First-principles data

Compound	System	Functional	Remark	Result
Sb at the bcc Mo Σ19 (116)[1-10] symmetric tilt boundary	one segregated atom for every 0.61 nm² of boundary	r²SCAN	only its sign was checked against measurements	Rice-Wang change in the work of separation per solute atom (negative if embrittling) (solute at its most stable site on either fracture surface) -2.22 eV; change in the work of separation per area (solute at its most stable site on either fracture surface) -0.58 J/m²
Sb segregated to the coincidence interface between Mo(110) and TiN(001)	one solute atom per 0.84 nm², with TiN strained -1.9% and -4.1% to fit a 12:10 surface-cell match at 26.2° rotation	r²SCAN	this method missed its lab check; an idealized interface, with no sites tried inside the TiN; the fracture surfaces are metastable	Rice-Wang change in the work of separation per solute atom (negative if embrittling) (solute on the Mo fracture surface) -2.54 eV; change in the work of separation per area (solute on the Mo fracture surface) -0.48 J/m²